crystal, symmetry, functional, result
BaIr₂Ga₉, P6/mmm, r2SCAN, average net Bader charge per Ba atom 1.28 e; average net Bader charge per Ir atom -1.49 e; average net Bader charge per Ga atom 0.19 e
CsSb(SO₄)₂, P2₁2₁2₁, r2SCAN, average net Bader charge per Cs atom 0.94 e; average net Bader charge per Sb atom 2.14 e; average net Bader charge per S atom 4.04 e; average net Bader charge per O atom -1.39 e
GaAl₃, Pmmm, r2SCAN, average net Bader charge per Ga atom -0.70 e; average net Bader charge per Al atom 0.23 e
K4Br2ClF, Imma, r2SCAN+rVV10, average net Bader charge per K atom 0.85 e; average net Bader charge per Br atom -0.83 e; average net Bader charge per Cl atom -0.84 e; average net Bader charge per F atom -0.89 e
C₁₇H₁₄N₂O₄, P1̄, r2SCAN+rVV10, average net Bader charge per C atom 0.24 e; average net Bader charge per H atom 0.17 e; average net Bader charge per O atom -1.10 e; average net Bader charge per N atom -1.02 e
Ti₄Ir₂N, Fd3̄m, r2SCAN, average net Bader charge per Ti atom 1.52 e; average net Bader charge per Ir atom -2.12 e; average net Bader charge per N atom -1.82 e
K₃Ca₂PaTe₆, C2/m, r2SCAN+rVV10, average net Bader charge per K atom 0.79 e; average net Bader charge per Ca atom 1.47 e; average net Bader charge per Pa atom 1.97 e; average net Bader charge per Te atom -1.22 e
YZr₂In, Cmcm, r2SCAN, average net Bader charge per Y atom 1.57 e; average net Bader charge per Zr atom 0.31 e; average net Bader charge per In atom -2.03 e
Heusler ScPt₂In, -, r2SCAN, average net Bader charge per Sc atom 1.70 e; average net Bader charge per Pt atom -1.22 e; average net Bader charge per In atom 0.74 e
K3Mn2Br8, R-3m, r2SCAN+U+rVV10, average net Bader charge per K atom 0.88 e; average net Bader charge per Mn atom 1.33 e; average net Bader charge per Br atom -0.66 e
KMgCl3, P4/mbm, r2SCAN, average net Bader charge per K atom 0.88 e; average net Bader charge per Mg atom 1.75 e; average net Bader charge per Cl atom -0.88 e
BaLaB12, Fm-3m, r2SCAN, average net Bader charge per Ba atom 1.36 e; average net Bader charge per La atom 1.82 e; average net Bader charge per B atom -0.27 e